When Sc2NiZn in Amm2 is calculated with DFT (PBEsol), the N(E) within ~0.2 eV of E_F is 0.869 states/eV per atom and the mean carrier speed at the Fermi energy is 2.491 10⁵ m/s.

We ran HSE06 hybrid DFT on YZr2NbO8 in I-4 (with the lattice vectors of LaZr2NbO8) and found that its mean NN distance is 2.009 Å and its mean bond length between the Y site and its 8 nearest neighbours is 2.386 Å.

When In in I4/mmm is calculated with DFT-LDA, the N(E) within ~0.2 eV of E_F is 0.441 states/eV per atom and the mean carrier speed at the Fermi energy is 15.28 10⁵ m/s.

When kesterite Ag2ZnSnTe4 (ε_biax = +2.25% in the (001) plane, all other strains zero) is calculated with PET-OMat-S (machine-learned potential), the softest optical mode frequency at q = 0 (negative if unstable) is 33.12 cm⁻¹.

We ran HSE06 hybrid DFT on B20 PtAl in P2_13 (under biaxial strain of -1.6% in the (111) plane) and found that its N(E) within ~0.2 eV of E_F is 0.149 states/eV per atom, its strain energy per atom is 7.824 meV atom⁻¹ and its mean biaxial stress (tension positive) is -5.584 GPa.

We ran DFT (PBEsol) on NaGdSe2 in R-3m and found that its unit-cell parameter a is 4.132 Å, its cell parameter along the c axis is 20.62 Å, its ρ is 5.527 g/cm3, its mean NN distance is 2.905 Å, its minimum distance from Na to its nearest neighbors is 3.014 Å and its longest Na–neighbour distance in the first coordination sphere is 3.014 Å. When it is measured, a = 4.166, c = 20.82 Å (NaFeO2 type).

We ran r2SCAN meta-GGA on RhIn2 in I4/mcm (remark: doubtful) and found that its ρ_0 × λ (∥ c) is 21.34 10⁻¹⁶ Ω m².

We ran HSEsol on Lu3Zn2Ga in P4/mmm (with the lattice vectors of Y3Zn2Ga) and found that its computed bandgap is 0.00 eV.

When Rh5Al3 in Cmmm is calculated with PET-OMat-S (machine-learned potential), the Hill-averaged shear modulus G_H is 78.96 GPa, the E_VRH is 208.9 GPa, the Poisson's ratio (Voigt–Reuss–Hill average) is 0.323, the v_L (polycrystal) is 5.816 km/s, the aggregate shear-wave velocity V_S is 2.974 km/s and the Debye temperature Θ_D from the average sound velocity is 413.1 K.

We ran DFT-LDA on Ge2SnTe3S in Cm and found that its N(E) within ~0.4 eV of E_F is 0.379 states/eV per atom.

When Ba2Sr2Zn4Si3Ge in I4mm is calculated with PET-OMAD-S (machine-learned potential), the Hill-averaged shear modulus G_H is 25.02 GPa, the E_VRH is 61.82 GPa, the elastic constant C11 is 89.33 GPa, the elastic constant C12 is 11.50 GPa, the elastic constant C13 is 26.19 GPa and the elastic constant C33 is 50.38 GPa.

We ran HSE06 hybrid DFT on TiIrRuGe in I-4m2 and found that its atomic volume is 14.0 A^3/atom.

We ran PET-OMat-S (machine-learned potential) on Pd2AgSn2 in P3m1 and found that its Hill-averaged shear modulus G_H is 25.76 GPa, its E_VRH is 70.95 GPa, its elastic constant C11 is 134.9 GPa, its elastic constant C12 is 86.34 GPa, its elastic constant C13 is 70.26 GPa and its elastic constant C33 is 143.5 GPa.

We ran DFT (PBEsol) on TiMoC in Cm and found that its B_0 is 255 GPa.

We ran DFT (PBEsol) on Cs2K2GaI5 in C2 and found that its aggregate shear-wave velocity V_S is 1.154 km/s, its Debye temperature Θ_D from the average sound velocity is 106.6 K and its directionally averaged hole effective mass (harmonic mean) is 1.540 m0.

When Na2SnGeTe4 in Fmm2 is calculated with optB88-vdW (remark: doubtful: the gap is so narrow that the bands may be crossed or inverted), the computed bandgap is 0.04 eV.

We ran WC on ZnMoN2 in P63/mmc (remark: doubtful: the gap is so narrow that the bands may be inverted) and found that its directionally averaged hole effective mass (harmonic mean) is 0.804 m0.

We ran r2SCAN meta-GGA on InAl6N7 in R3m (-0.5% uniaxial strain parallel to [0001]) and found that its strain averaged over the two transverse directions is 0.087 %.

When AgHSe in Aem2 (under biaxial strain of +2% in the (100) plane) is calculated with HSE06+D3(BJ) (remark: doubtful: it relaxed to a cell whose proportions differ from the given one's by over 8%), the softest optical mode frequency at q = 0 (negative if unstable) is 43.07 cm⁻¹.

We ran r2SCAN meta-GGA on BaLaCu4 in P6/mmm and found that its ρ is 6.502 g/cm3, its mean NN distance is 2.764 Å, its unit-cell parameter a is 4.359 Å, its cell parameter along the c axis is 8.233 Å and its mean bond length between the Cu site and its 7 nearest neighbours is 2.891 Å.

When Cs2AuF in Cmcm is calculated with HSE06 hybrid DFT, the heat of formation is -1.43 eV/atom.

We ran rVV10 on HfSnS2Te2 in P3m1 ([11-20] axis strained by +3%, remaining dimensions unchanged) (remark: without LO-TO splitting) and found that its highest Γ-point phonon frequency is 267 cm⁻¹.

When HgZnS2 in R3m is calculated with PET-OMAD-S (machine-learned potential), the atomic volume is 22.1 A^3/atom.

When Ga2AlNAs2 in P3m1 is calculated with PET-OMAD-S (machine-learned potential), the B_0 is 82 GPa.